First-principles data

r2SCAN gives Ti substituting for Ru at the metastable form of the coincidence interface of RuAl(110) with O-terminated α-quartz SiO2(0001) (one solute atom per 1.26 nm², matched at 10:6 surface cells, rotated by 0°, SiO2 strained by 1.1% and -1%) (remark: not checked against measurements; an idealized interface, with no sites tried inside the SiO2; the partner has distorted; the clean interface may be only metastable; the host has moments that may be an artifact; the interface was relaxed in a higher electronic state) a minimum segregation energy over all sites, relative to a substitutional site in bulk RuAl (negative if bound) of -3.60 eV.

LAK on r2SCAN geometries predicts that a Zn atom (bonded to 4 O; 3.25 Å from the defect) at an O vacancy holding one H (charge +1; as H on metal; the missing O was bonded to 1 Ga and 2 Zn; nearest metals Ga at 1.7 Å, Zn at 2.2 Å, Zn at 2.3 Å, Ga at 3.2 Å and Ga at 3.4 Å) in amorphous-phase InGaZnO$_4$ (remark: such values missed their lab check; a learned potential made the glass) has a ⁶⁷Zn NQCC (C_Q) of 17.7 MHz.

CCSD(T)//ωB97X-D3(BJ) predicts that e + SiHClBr → Cl + SiHBr+ + 2e (dissociative ionization, gas phase) (remark: not checked against measurements) has a thermodynamic threshold (T = 0 K) of 12.30 eV.

r2SCAN+rVV10 gives the reaction Mo(PhEt)2 → C16H19Mo* + H* (by C-H scission; Mo(PhEt)2 = bis(ethylbenzene)molybdenum) at a full inhibitor layer of butanal (bound by butanal → C4H7O* + ½ H2; 4.0 per nm²), less one molecule per cell, on bare (110) face of tungsten (1.48 nm² cell) a q$_{Bader}$ of the reacting C atom at the transition state of -0.23 e and a q$_{Bader}$ of the reacting H atom at the transition state of -0.18 e.

r2SCAN on HSE06 geometries predicts that Va$_\text{Sn}$ in rutile SnO$_2$ (charge -3, spin 1/2, about C1 symmetry) has a summed spin population Σρ(O) of 1.02 electrons and a summed spin population Σρ(Sn) of -0.02 electrons.

ωB97M-V//ωB97X-D3(BJ) predicts that the gas-phase dissociation Zn(allyl)2 → Zn(allyl) + allyl (remark: not checked against measurements) has a bond dissociation energy at 0 K of 2.35 eV.

HSE06 (partly with r2SCAN force constants) + T-matrix and Boltzmann transport predicts that Cr$_\text{C}$ in 3C-SiC (F$\bar{4}$3m, cubic) (charge +1, 3 unpaired electrons, Cr relaxed off the site, like an interstitial beside a vacancy, no free-carrier scattering) (remark: the same calculation in r2SCAN missed its lab check on dopants that give free carriers; the defect's scattering is probably a little low; leaves out scattering by the defect's spin or reorientation; may not be converged in the phonon mesh) has a 300 K lattice thermal conductivity at a defect density of 1E17 cm-3 of 538 W/(m K), a lattice component of the thermal conductivity at room temperature with 1 × 10¹⁸ defects per cm³ of 510 W/(m K), a lattice thermal conductivity (LTC) with 1 × 10^19 defects/cm^3 at room temperature of 379 W/(m K) and a κ$_{latt}$(300 K) at a defect concentration of 1×10²⁰ cm⁻³ of 183 W/(m K).

r2SCAN on HSE06 geometries predicts that a nearest-neighbor F$_\text{O}$–Va$_\text{Ge}$ pair in rutile GeO$_2$ (P4$_2$/mnm, tetragonal) (charge -2, spin 1/2, about Cs symmetry, nucleus: Ge with 6 O at 1.86 to 1.91 Å, 1.91 Å from the atom with the most spin) has a ⁷³Ge quadrupolar coupling constant of 11.7 MHz and an atomic spin population (Voronoi partitioning) of -0.009 electrons.

rev-vdW-DF2 gives GeH4 adsorbed on bare Ru(0001) (coverage 0.99 per nm², reacted: split into GeH (on Ru) and 3 × H (on Ru), 3 Ge-H bonds opened) (remark: the same calculation in r2SCAN+rVV10 missed its lab check) a reactive chemisorption energy, gas-phase reference (negative = exothermic) of -3.77 eV.

HSE06 predicts that a single S vacancy in suspended monolayer 2H-MoS$_2$ subjected to 4% equibiaxial tension (remark: may be a broken-symmetry spin state; such sites, shapes and spins missed their lab check) has a M$_{tot}$ (spin only, q = +1) of 1 Bohr magnetons.

r2SCAN+rVV10 gives the reaction Al-N + HBr → Al-Br + H-N of one molecule with one Al-N bond in vitreous AlN (at one 1.87 Å bond picked as typical, with the attacked Al bonded to 4 N, and the leaving N to 3 Al at angles of 110° and 114° to the bond) (remark: this method missed its lab check on reaction energies; a learned potential made the glass; other bonds change too; the search is unsure in glasses with a metal; the molecule falls apart with no barrier; the attacked bond doesn't fully break) a ΔG$_{rxn}$ (25 °C, each gas at 1 bar) of 4.06 eV, a ΔG$_{rxn}$ (400 °C, each gas at 1 bar) of 4.71 eV and a ΔG$_{rxn}$ (900 °C, each gas at 1 bar) of 5.56 eV.

RPBE//rev-vdW-DF2 gives the reaction Ir(CH2CHCH2)2* + O* → Ir(CH2CHCH2)* + CH2CH(CH2)O* on Ir(211) (remark: only an estimate, as no saddle converged) a ΔE‡ from the separately adsorbed reactants of 2.45 eV.

r2SCAN with HSE06 band edges predicts that N$_\text{i}$ in low quartz (SiO$_2$) (remark: a lower state may be missing; such peaks were too low in GaN) has a vertical emission energy for radiative hole capture by the -1 state of 2.54 eV.

r2SCAN gives an O atom (neighbours Ga at 1.87 Å (which has 4 O), Zn at 2.01 Å (4 O), Ga at 2.26 Å (5 O), In at 2.36 Å (5 O); H at 2.28 Å; 2.28 Å from the defect) at interstitial H (charge 0; as H on metal; nearest metals Zn at 1.7 Å, Zn at 1.8 Å, Ga at 2.9 Å, Ga at 3.0 Å and In at 3.1 Å) in non-crystalline In–Ga–Zn oxide with [In]:[Ga]:[Zn] = 1:4:1 (remark: a learned potential made the glass; the structure isn't a minimum in HSE06; this form is never the stable one in HSE06) a s-orbital spin population in the atom's PAW sphere of 0.006 electrons and a l = 1 projected spin population in the atom's PAW augmentation sphere of 0.134 electrons.

LC-ωPBE-D3(BJ)/SMD//B3LYP-D4 predicts that Si–N bond cleavage by F⁻ in the silicon nitride cluster model Si(NH$_2$)$_2$(OH)-NHSiH$_3$ in aqueous solution (3 further explicit waters, etchant at 1 mol/L, associative path) (remark: this method missed its lab check) has a Gibbs energy ΔG of the post-reactive complex relative to the reactants at infinite separation (25 °C) of 20.8 kJ mol⁻¹.

r2SCAN+rVV10 predicts that the band of the symmetric Ge-H stretch of GeH3 bonded to Si (one mode per cell) at the reacting site after the step Ge2H6(g) → GeH3* + GeH3* (at neighbouring atoms of two dimers in one row (bare Si and bare Ge)) on otherwise H-covered Si(001)-2×1 (2.4 nm² cell) (remark: the product may have lower forms) has a vibrational frequency in the harmonic approximation of 2124 1/cm, an anharmonic frequency (Morse estimate) of 2046 1/cm and a harmonic vibrational frequency upon H-to-D isotopic substitution of 1506 1/cm.

transition-state theory on rev-vdW-DF2//r2SCAN+rVV10 predicts that the reaction [C2F3O2]* + MoO2Cl2 → Cl* + [C2F3O2]MoO2Cl at a full inhibitor layer of CF3COOH (bound by CF3COOH + NH2* → C2O2F3* + NH3; 3.4 per nm²), less one molecule per cell, on amorphous Si$_3$N$_4$ with 4.3×10¹⁴ cm⁻² NH$_2$ and 4.3×10¹⁴ cm⁻² NH (1.16 nm² cell, gas at 10 Pa) (remark: not checked against measurements; its edge-sharing tetrahedra may be unusually reactive; one patch of a glass that a learned potential made; the slab has a lower form; with estimated vibrations) has a log10 of the rate constant from the adsorbed state in s⁻¹ at 400 °C of -1.6.

r2SCAN-D4//ωB97X-D3(BJ) gives the gas-phase ion-pair formation e⁻ + GeMe(OH)3 → GeMe(OH)2⁺ + OH⁻ + e⁻ (remark: not checked against measurements) a thermodynamic threshold (T = 0 K) of 9.77 eV.

r2SCAN+rVV10 predicts that a free-standing (111) film of 5 cation layers cut from monoclinic (P21/c) Hf0.5Zr0.5O2 (Hf and Zr in alternate planes, at +1.5% biaxial strain, bare) (remark: the same calculation in HSE06 missed its lab check; the k-mesh can miss a band edge) has an ionisation energy from the bulk band edge (mean of both faces) of 7.14 eV.

r2SCAN+rVV10 predicts that a shorted MIM capacitor with a wurtzite Al$_{0.67}$Sc$_{0.33}$N(0001) dielectric and V(001) electrodes (8 cation planes thick, ordered alloy with zigzag chains of the rarer cation, bcc V strained to fit the film, single domain) (remark: not checked against measurements; the electrode is strained by up to 5.4%; an interface reacted; a band edge is near the Fermi level in r2SCAN+rVV10, so carriers may spill into the film) has a normal component of the electric field within the film (negative if directed against the polarisation) of -4.7 MV/cm.

HSE06 on r2SCAN geometries predicts that a Ga atom (bonded to 4 O at 1.85 to 1.91 Å) in amorphous oxide of In and Ga in the atomic ratio 1:5 (defect-free, quenched sample 1) (remark: such values missed their lab check; a learned potential made the glass) has a C_Q(⁷¹Ga) of -22.2 MHz.

ωB97M(2) with measured sublimation enthalpies and rev-vdW-DF2's formation energy of the solid predicts that the reaction 3 Ir(C2H4)2Cp(g) + 10 SiH2I2(g) → Ir3Si5(s) + 3 CpH(g) + 5 SiI4(g) + 6 C2H4(g) + 17/2 H2(g) (remark: the same calculation in ωB97M-V missed its lab check) has a reaction enthalpy at 298 K of -2.97 eV.

HSE06 on r2SCAN geometries gives a Ga atom (bonded to 4 O; 3.62 Å from the defect) at an O vacancy holding two H (charge +2; as one H on metal and a hydroxyl; the missing O was bonded to 3 Ga; nearest metals Ga at 1.8 Å, Ga at 1.8 Å, Ga at 2.6 Å, Ga at 3.1 Å and Ga at 3.5 Å) in amorphous-phase Ga$_2$O$_3$ (remark: such values missed their lab check; a learned potential made the glass) a C_Q(⁷¹Ga) of -13.9 MHz.

r2SCAN gives the Si adatom on Pd/Si-terminated Fe2P-type Pd2Si(10-10) (ideal cut, lowest-energy termination) (remark: not checked against measurements; the vibrations may not be converged with the k-points; the crystal distorts easily, so it may depend on the cell; may be far off, as the crystal is nearly unstable) a ν$_0$ across [001] from the Vineyard formula of 18 THz.

PW6B95-D3(BJ)//ωB97X-D3(BJ) gives the product adduct in the gas-phase ligand-exchange reaction of SiH$_2$Cl$_2$ with AlI$_3$ to give SiH$_2$ClI and AlClI$_2$ (singlet) (remark: not checked against measurements) a ΔH(298 K) relative to separated reactants of -39.3 kJ mol⁻¹.

r2SCAN+rVV10 predicts that an S atom (bonded to 2 Ni and 2 Al of the surface) of reacted COS (split into CO (on Ni) and S (on Al and Ni)) on NiAl(110) (clean surface) (coverage 1.08 per nm²) (remark: other products may be lower) has a closest S–Ni contact distance to the surface of 2.25 Å, a d$_{max}$(S–Ni) to the surface of 2.26 Å, a closest S–Al contact distance to the surface of 2.40 Å, a d$_{max}$(S–Al) to the surface of 2.47 Å and a height relative to the topmost heavy atom of the surface before adsorption of 1.4 Å.

ωB97M-V//ωB97X-D3(BJ) predicts that BHBr⁺ formation from gaseous BH$_2$Br⁺ by neutral loss of H (remark: not checked against measurements) has a 0 K dissociation energy of 1.14 eV.

r2SCAN+rVV10 gives 4H-AgTaO$_3$ (stress-free, space group P-62c) (remark: not checked against measurements; the 4H hexagonal cell's phonons weren't tested) a smallest of the lattice parameters a, b and c of 5.799 Å, a median of the lattice constants a, b and c of 5.799 Å, a maximum lattice parameter of 9.671 Å, a V per formula unit of 70.41 Å³ and a largest atomic shift from an ideal position of 2.42 Å.

r2SCAN-D4//ωB97X-D3(BJ) gives the gas-phase oxidative addition Rh(acac)(cod) + HI → RhH(acac)(cod)I (acac: acetylacetonate, cod: 1,5-cyclooctadiene) (remark: the same calculation in ωB97M-V missed its lab check on activation energies) an activation enthalpy ΔH‡ at 298 K for the singlet pathway from isolated reactants of -15.4 kJ mol⁻¹.

scalar-relativistic ωB97M-V predicts that a pair of neutral He and Ba atoms in vacuum (lowest electronic state found, relative to the separate atoms) (remark: not checked against measurements) has an interaction energy at a separation of 0.8 Å of 70.16 eV, an interaction energy at a separation of 0.9 Å of 47.03 eV, an interaction energy at a separation of 1 Å of 32.58 eV, an interaction energy at a separation of 1.1 Å of 23.16 eV, an interaction energy at a separation of 1.2 Å of 16.70 eV and an interaction energy at a separation of 1.3 Å of 12.11 eV.

ωB97X-D3(BJ) predicts that gaseous RhCp(CO)⁺ (doublet, cation of: carbonyl(cyclopentadienyl)rhodium) has a min. Rh-C distance (centre to ligand) of 1.966 Å, a largest Rh–C separation between centre and ligand of 2.247 Å and a C–Rh–Cp(centroid) angle of 130 deg.

r2SCAN gives hydrogen interstitial defect in amorphous In-Ga-Zn oxide of metal composition In:Ga:Zn = 4:1:1 (charge 0, with H bonded to Zn at 1.99 Å, In at 2.21 Å, and 2.35 Å from the nearest O) (remark: a learned potential made the glass) a Q$_B$(H) of -0.12 e.